Computed values

| Crystal | Symmetry | Case | Functional | Remark | Result |
|---|---|---|---|---|---|
| Ca2LaIr | Pnma | (010) face, 4.8 Å film | PBEsol | - | workfunction 2.5 eV |
| Mg2FeRh4Ge | P4/mmm | neutral antisite iron on the magnesium sublattice (site 2 of 2), 32-atom cell, from the pure elements | PET-OMat-S (machine-learned potential) | - | ΔEf 1.0 eV |
| CoAg3Cu2 | P3m1 | (11-20) face, 4.1 Å film | PBEsol | - | magnetic moment 0.3 μ_B/atom |
| Ta2NbRu2Cu | - | (110)-oriented film, about 8 Å thick, with Ni for the outermost Ru | HSE06 | - | electronic density of states near the Fermi level (within about 0.2 eV) 0.518 states/eV per atom |
| Ba2ThCu2S5 | C2/m | (010) face, 8.1 Å film | PBEsol | - | conduction band minimum below the vacuum level 2.9 eV |
| Fe3Ni4Ga | I4/mmm | neutral antisite gallium on the iron sublattice (next to 4 Ga and 8 Ni), 32-atom cell, from the pure elements | PET-OMat-S (machine-learned potential) | - | ΔEf -0.2 eV |
| Hf2Mo3Si | P6_3/mmc | neutral antisite silicon on the hafnium sublattice, 36-atom cell | PBEsol | - | electronic density of states near the Fermi level (within about 0.4 eV) 0.679 states/eV per atom |
| MgGeAs2 | I-42d | Mo substituting for Ge, 1 in 8 | r2SCAN | - | length of lattice vector a 5.949 Å; c lattice constant 11.20 Å; average of the 4 shortest interatomic distances from the doping site 2.406 Å; ΔV_atom/V_atom 0.428 % |
| Fe2CoPd3Ni2 | R3m | - | PBEsol | - | electronic density of states near the Fermi level (within about 0.4 eV) 1.089 states/eV per atom; spin polarization ratio near the Fermi energy -51.54 %; maximum site-projected spin moment 2.826 μ_B |
| Au4AgCu2 | Pbam | palladium incorporated on the gold sublattice (12-fold site), 1 in 16 | HSE06 | - | energy of substitution -0.3 eV |
| BeCu2GeS4 | C2 | - | r2SCAN | - | hole conductivity effective mass (directional harmonic mean) 0.540 m0; median energy of optical transitions 5.460 eV |
| Sn2Ge3Si3 | Amm2 | lead incorporated on the tin sublattice, 1 in 8 | LDA | doubtful: it includes the strain energy of another functional's geometry | energy of substitution 0.7 eV |
| ZnSiO3 | Pnc2 | - | GW (G0W0@PBEsol) | - | theoretical Eg 4.9 eV |
| VPdTe4 | - | Cr substituting for V in a sheet, 1 in 6 | HISS | doubtful: this k-mesh is coarse for a metal | workfunction 4.9 eV |
| YFeGe | I4/mmm | zinc incorporated on the germanium sublattice, 1 in 10 | MACE-MPA-0 (machine-learned potential) | - | energy of substitution 1.4 eV |
| EuCuSb | P6_3/mmc | neutral antisite copper on the antimony sublattice, 24-atom cell | HSE06 | doubtful | electronic density of states near the Fermi level (within about 0.4 eV) 0.169 states/eV per atom |
| Pb3SnSe4 | Cmmm | Bi substituting for Pb (site 2 of 2), 16.7% Bi | HSE12 | - | theoretical occupied-unoccupied gap 0.000 eV |
| Y5N | R-3m | (11-20) face, 6.9 Å film | HSE06 | - | theoretical Eg 0.0 eV |
| Ti4IrCu | P4/mmm | - | MGGAC | - | electronic density of states near the Fermi level (within about 0.2 eV) 0.483 states/eV per atom |
| LaYSbBi | R3m | Zr substituting for La, 14.3% Zr | HISS | - | electronic density of states near the Fermi level (within about 0.4 eV) 0.118 states/eV per atom |
| Ag3Al4 | R3 | - | vdW-DF2 | - | electronic density of states near the Fermi level (within about 0.4 eV) 0.328 states/eV per atom |
| beta-BaZrF6 | - | bromine incorporated on the fluorine sublattice (3-fold site), 1 in 24 | PBEsol | - | energy of substitution 3.7 eV |
| BaIr2PdGa4 | R-3m | (11-20) face, 10.6 Å film | HSE06 | doubtful: it includes the strain energy of another functional's geometry | surface energy γ 1.1 J m⁻² |
| K2GeF6 | P-3m1 | neutral oxygen interstitial, 27-atom cell, from the pure elements | LAK | doubtful: it includes the strain energy of another functional's geometry | ΔEf 2.6 eV |
| Nb3W | R-3m | (0001) surface, 5.6 Å film | LDA | doubtful: it includes the strain energy of another functional's geometry | surface energy γ 2.9 J m⁻² |
| InGaSe2 | Pmma | Cd substituting for In, 1 in 8 | DD-r²SCANH | doubtful | net μ_spin per cell 0.500 μ_B; maximum site-projected spin moment 0.085 μ_B |
| Ti2SnPtSe8 | C2/m | - | r²SCAN+SOC | doubtful: it includes the strain energy of another functional's geometry | enthalpy of formation -0.8 eV per atom |
| Sr2Cu | C2/m | (010) face, 8.6 Å film | SevenNet-l3i5 (machine-learned potential) | - | surface energy γ 0.3 J m⁻² |
| GeHfO3 | R3m | (11-20) face, 5.8 Å film | PBEsol | - | ionization potential 6.0 eV |
| CuAuAl2Se4 | I-4 | - | SCAN | - | mean atomic volume 23 Å^3/atom |
| Y6RuSb2 | P-62m | neutral ruthenium self-interstitial, 27-atom cell, from the pure elements | r2SCAN | - | ΔEf 0.4 eV |
| BaSrPt2Sn6 | Amm2 | - | r2SCAN | - | shear sound speed (polycrystalline) 1.740 km/s; ΘD (elastic) 194.5 K |